r²SCAN predicts that orthorhombic potassium metaaluminate has a density of states effective mass for electrons of 0.44 m₀, a N_C (300 K) of 7.3e+18 per cm³, an energy offset of the second conduction band from the first of 0.62 eV, an effective mass of holes of 6.5 m₀, a m_dh* of 11 m₀ and a N_v at 300 K of 9.2e+20 per cm³.

r²SCAN gives tetragonal ZnPtRhZr (I4̄m2, No. 119) a per-atom electron population of the occupied Zn(3d) states of 10 and a zinc 3d band centre (filled states only, Fermi level at zero) of -7.42 eV.